## β-Si3N4 (0001) surface without adsorbates, W atom (bonded to 4 N, and to 3 N of the surface) of intact adsorbed W(NtBu)2(NMe2)2, θ = 0.67 nm⁻²
HSE06 ΔSCF on r2SCAN+rVV10 geometries results
remark: its lab check passed, but had no case like this; the surface is metastable, as it has a lower form; partly dissociated, with a bond stretched by over 18%; its calibration, in a metal, may not carry over; less sure, as electrons probably drifted into a level that the hole pulls down; less sure for a transition metal in a compound
W 4f7/2 core-level binding energy (CLBE, from the surface's pre-adsorption vacuum level, aligned to one measured peak): 40.34 eV

## a-Al2O3 (7.2 OH/nm²), C atom (in C12H31MoN4; bonded to 3 H and C; one of 6 alike) of reacted Mo(NtBu)2(NMe2)2 (turned into C12H31MoN4 (with H from the slab, on O)), θ = 0.45 nm⁻²
HSE06 ΔSCF on r2SCAN+rVV10 geometries results
remark: not checked against measurements; one small patch, and a learned potential made the glass; the surface is metastable, as it has a lower form; other products may be lower
core-level C 1s binding-energy shift (relative to C bonded to 3 H and C in gaseous Mo(NtBu)2(NMe2)2): 0.53 eV

## aqueous cleavage of the Si-O bond of Si-OH at a corner of the cube Si8O12, whose other corners bear H (a cluster model of SiO2) by H3PO4, 3 extra explicit H2O, [etchant] = 1 M, associative pathway
PBE0-D3(BJ)/SMD//B3LYP-D4 results
remark: this method missed its lab check; the change with temperature is unreliable; a structure keeps a stray imaginary mode; the vibrations don't confirm a saddle
log10 k (Eyring, per bond, k in s⁻¹, 80 °C, 1 M etchant): -0.2
log10 k (Eyring, per bond, k in s⁻¹, 160 °C, 1 M etchant): 0.0

## ferroelectric Pca2_1 HfO2(001) film sandwiched between W(110) electrodes under short-circuit conditions, 8 cation planes thick, bcc W strained to fit the film, abrupt single-domain model, polarization counted from cubic fluorite, with 1/2 O added and 1/2 H added for each outermost cation at its top interface
r2SCAN+rVV10 results
remark: not checked against measurements
ΦBn(P↑) − ΦBn(P↓), averaged over both interfaces: -0.27 eV
excess energy of the P↑ state over the P↓ state: 0.06 J/m^2
top-electrode bias that makes the up and down polarization states degenerate, to first order: -0.06 V

## GaP (space group F-43m), recoiling P atom, bonded to 4 Ga, 144-atom cell at 0 K, kicked about 3° off [-1-1-1], 3° from pointing at a bonded neighbour, on a line that passes 0.1 Å from the Ga atom 2.4 Å ahead, one trajectory after a recoil of 14.3 eV
PBEsol on r2SCAN geometries results
remark: not checked against measurements
stored defect energy after relaxation: 5.56 eV

## bare monoclinic HfO2(001), C atom (in C5HF6O2; bonded to 3 F and C; C-F 1.32 to 1.41 Å, C-C 1.56 Å) of reacted hexafluoroacetylacetone (enol) (split into C5HF6O2 (on Hf and O) and H (on O)), coverage 0.95 per nm²
r2SCAN ΔSCF on r2SCAN+rVV10 geometries results
remark: its lab check passed, but had no case like this; the surface is metastable, as it has a lower form; other products may be lower; less sure, as electrons probably drifted into a level that the hole pulls down
C 1s core-level binding energy (CLBE, from the surface's pre-adsorption vacuum level, aligned to one measured peak): 297.28 eV

## diffusion of the pair of substitutional Al and a vacancy on Ta sites along the (11-22) twin boundary in WC-type TaN
PBEsol results
remark: not checked against measurements; not relaxed in its magnetic state
defect segregation energy, E_seg, from the TaN bulk to the boundary (negative for attraction): -2.56 eV

## a-InGaZnO (In:Ga:Zn = 1:1:4), O atom (bonded to 1 In and 3 Zn; 3.51 Å from the defect) at an O vacancy (charge +2; the missing O was bonded to 4 Zn; nearest metals Zn at 1.9 Å, Zn at 2.0 Å, Zn at 2.2 Å, Zn at 2.5 Å and Zn at 3.4 Å)
HSE06 on r2SCAN geometries results
remark: such values missed their lab check; a learned potential made the glass; includes a lasting rearrangement of the glass
nuclear quadrupole coupling constant C_Q of ¹⁷O: 2.30 MHz

## polar Pca2₁ ZrO2 with cation-site fractions of 3.12% Sr and 3.12% Mo, zero external stress, single Zr30SrMoO64 SQS cell, concerted ferroelectric switching by O migration across the cation layers via Pbcm
HSE06 on r2SCAN+rVV10 geometries results
remark: not checked against measurements
ferroelectric switching barrier: 155.0 meV per formula unit

## ferroelectric LiTaO3 (space group R3c), Fe on Ta's site
r2SCAN results
nearest-neighbour Fe–O distance, charge state +1: 1.77 angstrom
Fe off-site displacement, q = +1: 0.14 angstrom
nearest-neighbour Fe–O distance, charge state 0: 1.78 angstrom
Fe off-site displacement, q = 0: 0.02 angstrom
nearest-neighbour Fe–O distance, charge state -2: 1.94 angstrom
Fe off-site displacement, q = -2: 0.04 angstrom

## HfZrO4 (space group #7), Al dopant on a Hf site adjacent to a Ti dopant on a Hf site (Al_Hf–Ti_Hf), polar orthorhombic phase, Hf and Zr in alternate (001) planes, charge 0, spin 1/2, about C1 symmetry, nucleus: O with 1 Al at 1.87 Å, 1 Zr at 2.25 Å and 1 Ti at 2.71 Å, with the most spin
PBEsol on HSE06 geometries results
remark: a lower, rearranged state exists
¹⁷O Fermi contact term: -28.4 MHz
anisotropic ¹⁷O hyperfine coupling constant b (A∥ = a + 2b): -91.7 MHz
e²qQ/h for ¹⁷O: -9.15 MHz
integrated spin magnetization in the atom's Voronoi volume: 0.604 electrons

## heavily magnesium-doped 3C-SiC (F-43m, doping concentration 3.0×10²¹ cm⁻³, 6.25% C-site substitution), regular array of uncharged dopant atoms, r2SCAN-optimized cell of the undoped host, site point group 3m, spin-orbit effects omitted
TASK on r2SCAN geometries results
remark: not checked against measurements; another form is close in energy, and other methods may prefer it
shift of the valence band maximum on doping, referenced to the host atomic cores: -0.342 eV
spectral weight retained by the valence band edge: 63 %
projection of the VBM state onto Mg: 0.5 %

## AlN, Sc dopant on an Al site adjacent to an Y dopant on an Al site (Sc_Al–Y_Al), charge -1, spin 1/2, about C1 symmetry, nucleus: Sc with 4 N at 2.04 to 2.11 Å, part of the defect and with the most spin
HSE06 results
remark: transition-metal guests' couplings missed their lab check; the orbital term is left out, and may be large
smallest-magnitude principal value of the ⁴⁵Sc hyperfine tensor: 19.7 MHz
⁴⁵Sc A-tensor principal component of intermediate magnitude: 30.3 MHz
principal ⁴⁵Sc hyperfine coupling constant (largest in magnitude): 126 MHz
⁴⁵Sc hyperfine A_iso (core-polarization term): -41.1 MHz

## reaction Ru(PhEt)(chd)* → Ru(chd)* + PhEt* on Ru(10-15) precovered with 5.9 O per nm², 1.69 nm² cell, PhEt: ethylbenzene, chd: 1,3-cyclohexadiene
RPBE//rev-vdW-DF2 results
remark: the layer rearranges into a higher form than its reference, and a lower one may exist; the search may have missed a lower arrangement of the layer; the clean surface's value is doubtful; the top lies below the separated reactants or products
ΔΔE_TS (covered − clean, each vs. gas phase): 2.25 eV

## Ge(110) with a monolayer of H (one on each outermost Ge atom), etch step (*Ge)(*GeH)GeF2 + HF(g) → (*GeH)GeF3 + *GeH (HF breaking the Ge-Ge back bond; once the site has reacted with 1 HF), in-plane cell area of 1.36 nm²
HSE06-D3(BJ)//r2SCAN+rVV10 results
remark: r2SCAN+rVV10 missed its lab check on barriers; a higher saddle may lie on the way
activation energy from the adsorbed state: 1.66 eV
ETS (relative to separated reactants): 1.31 eV
backward barrier: 1.75 eV

## low quartz (SiO2), Hf dopant on a Si site adjacent to the O self-interstitial (Hf_Si–O_i), minimum-energy configuration at every charge state
r2SCAN results
remark: depends on the cell's size; not checked against measurements
relaxation volume in charge state -2 with the Fermi level at the valence band maximum: 45.3 Å³
Ω_rel for q = -2 with EF at the conduction-band minimum: 15.4 Å³
dE_f/dε_∥ ((001) biaxial strain, tension positive, charge state -2, EF = E_VBM): -264 meV/%
minimum ∂E_form/∂ε over orientations, uniaxial tension along [100] with lateral relaxation, charge state -2, Fermi level at Ev: -119 meV/%
maximum strain derivative of the defect formation energy over orientations, uniaxial tension along [100], charge state -2, Fermi level at the VBM: -92 meV/%

## 4H-SiC (space group #186), Mg dopant on a Si site adjacent to a H interstitial defect (Mg_Si–H_i), at the k site of Si, total magnetic moment 1 μ_B for q = 0 and 0 μ_B for q = -1
r2SCAN results
remark: this method missed its lab check
(0/-) defect level above the top of the valence band: 0.42 eV
(0/-) defect level below the bottom of the conduction band: 2.18 eV

## tetragonal (P42/nmc) Hf0.5Zr0.5O2 with Al on 12.5% of the cation sites and compensating vacancies on 3.12% of the O sites, clamped to the polar phase's (111) plane at 0% biaxial strain, in its own lowest orientation, one quasi-random Hf14Zr14Al4O62 cell
r2SCAN+rVV10 results
remark: this method missed its lab check; the polar phase is strongly distorted; a more distorted form of the stress-free polar phase is lower; the tetragonal cell is distorted, and is tetragonal only on average
energy relative to the polar o-phase (Pca2_1) film: -57.1 meV per formula unit

## La substitutional at the Mo site of freestanding single-layer 2H-MoSe2
dielectric-dependent range-separated hybrid r2SCAN results
remark: such values missed their lab check
(0/-) defect level above the top of the valence band: 1.22 eV
(0/-) defect level below the bottom of the conduction band: 1.21 eV
vacuum-aligned ε(0/-1): -4.76 eV
(-/2-) defect level above the top of the valence band: 1.99 eV
(-/2-) defect level below the bottom of the conduction band: 0.44 eV
vacuum-aligned ε(-1/-2): -3.99 eV

## one Si adatom on a diamond(111) surface whose top C atoms each carry one H
transition-state theory on r2SCAN+rVV10 results
remark: this method missed its lab check on barriers; the prefactor is assumed, and may be tenfold off
single-path hopping rate in the most favourable direction at 25 °C: 1.5e+11 s⁻¹

## ZrSi2 (space group #63), B_i migration, at the energy minimum B displaces one Si atom and sits on its lattice site
PBEsol on rescaled r2SCAN geometries results
remark: not checked against measurements; an unconverged hop may be higher
classical energy barrier to three-dimensional migration (no ZPE): 1.29 eV
3D diffusion barrier with r2SCAN zero-point correction: 1.30 eV

## amorphous In-Zn oxide (In:Zn = 1:1), O atom (bonded to 3 In; 3.54 Å from the defect) at an O vacancy with one H 2.0 Å away (charge -1; as H on metal; the missing O was bonded to 3 In and 1 Zn; the metals nearest to the vacant site are Zn at 1.5 Å, In at 2.0 Å, In at 2.3 Å, In at 2.8 Å and In at 3.0 Å)
LAK on r2SCAN geometries results
remark: such values missed their lab check; a learned potential made the glass; it may ionize in a larger cell; metals trap two of the electrons, and in HSE06 such forms are almost never as stable as charge +1
nuclear quadrupole coupling constant C_Q of ¹⁷O: 4.21 MHz

## amorphous gallium-zinc oxide (2:1 Ga:Zn), O atom (bonded to 2 Ga and 2 Zn; 3.94 Å from the defect) at interstitial H (charge +1; as a hydroxyl; nearest metals Ga at 2.3 Å, Zn at 2.5 Å, Zn at 2.5 Å, Ga at 2.9 Å and Ga at 3.1 Å)
HSE06 on r2SCAN geometries results
remark: such values missed their lab check; a learned potential made the glass
nuclear quadrupole coupling constant C_Q of ¹⁷O: -3.55 MHz

## anatase (TiO2), N dopant on an O site (N_O), N↑ − N↓ equivalent to 1 μB at q = +6 and 0 μB at q = +5, higher-lying local minimum at q = +6
r2SCAN results
remark: it has rearranged away from the named sites; one charge is never the lowest (negative U); an unsure charge correction; one charge would lose its carrier to a band; such energies were too low in their lab check
vertical emission energy for radiative electron capture at charge state +6: 1.61 eV

## OsAl (space group Pm-3m), Pd migration by the vacancy mechanism, on Al's site, paired with a vacancy of Al
optB86b-vdW on r2SCAN geometries results
remark: the same calculation in r2SCAN missed its lab check; a lower, disordered structure isn't counted; an upper bound
activation energy for diffusion with a frozen-in vacancy concentration: 3.40 eV

## the reactant complex of the gas-phase protolysis WCl2F3 + HF → WClF4 + HCl, doublet
ωB97X-D3(BJ) results
d(H–Cl) for the bond formed by the reaction: 2.39 angstrom
hydrogen-chlorine bond order from Mayer analysis for the bond that the reaction forms: 0.07

## the reaction AlI3* → AlI2* + I* on Al/Sc-terminated Al3Sc(111) precovered with 7.7 Br per nm², 1.16 nm² cell
RPBE//rev-vdW-DF2 results
remark: it binds differently on the clean surface
ΔΔE_TS (covered − clean, each vs. gas phase): 2.94 eV

## tetragonal (P42/nmc) phase of ZrO2 doped with Zn on 3.12% of cation sites, with 1.56% of the O sites vacant for charge compensation, on a (111) polar-phase template at -2% epitaxial strain, in its own energetically favored orientation, one Zr31ZnO63 quasirandom configuration
PBEsol results
remark: the same calculation in r2SCAN+rVV10 missed its lab check
energy relative to the polar o-phase (Pca2_1) film: -4.8 meV per formula unit

## the gas-phase protolysis In(CH3)3 + PH3 → In(CH3)2(PH2) + CH4
transition-state theory with Eckart tunneling on CCSD(T)//ωB97X-D3(BJ) results
remark: the same calculation in ωB97M-V missed its lab check on rates; its basis overbinds saddles with such heavy atoms, so the barrier is probably too low
common logarithm of the high-pressure limiting rate coefficient in cm³ molecule⁻¹ s⁻¹ at 100 °C: -28.8
common logarithm of the high-pressure limiting rate coefficient in cm³ molecule⁻¹ s⁻¹ at 200 °C: -25.7
common logarithm of the high-pressure limiting rate coefficient in cm³ molecule⁻¹ s⁻¹ at 300 °C: -23.6
common logarithm of the high-pressure limiting rate coefficient in cm³ molecule⁻¹ s⁻¹ at 400 °C: -22.1

## amorphous Si2N2O surface bearing 1.7 NH2, 3.4 OH and 3.4 NH nm⁻², O atom (in HO2; bonded to O, and to Si of the surface) of the adsorbed product of the step NH2* + H2O2 → OOH* + NH3, θ = 0.85 nm⁻²
r2SCAN+rVV10 results
remark: one small patch, and a learned potential made the glass; the surface is metastable, as it has a lower form; the product may have lower forms
bonded O–O distance: 1.47 angstrom
distance from adsorbate O to the bonded surface Si atom: 1.66 angstrom
z − z(top heavy atom of the adsorbate-free surface): -0.1 angstrom

## InAs, H dopant on an As site (H_As), charge q = 0, off-site relaxation of H, quasi-interstitial beside the vacant site
PBEsol (partly with r2SCAN force constants) + T-matrix and Boltzmann transport results
remark: the same calculation in r2SCAN missed its lab check; from a small supercell, whose images affect the defect strongly; the host's gap nearly or wholly closes in this functional; rough, as a distortion around the defect is nearly unstable
critical defect concentration for a 10% drop in κL at 300 K: 3.4e+18 cm⁻³
critical defect concentration for a 50% drop in κL at 300 K: 5.6e+19 cm⁻³

## amorphous In-Ga-Zn oxide (In:Ga:Zn = 4:2:3), O atom (neighbours Ga at 1.88 Å (which has 5 O), In at 2.08 Å (6 O), In at 2.22 Å (6 O)), defect-free, quenched sample 5, 1 eV broadening, energy scale calibrated to ZnO's measured peak
r2SCAN with half a core hole results
remark: not checked against measurements; a learned potential made the glass
O K-edge absorption cross section at the 1st of 2 peaks: 0.87 Mb
O K-edge XANES peak height (absolute cross section, 2nd of 2 peaks): 1.39 Mb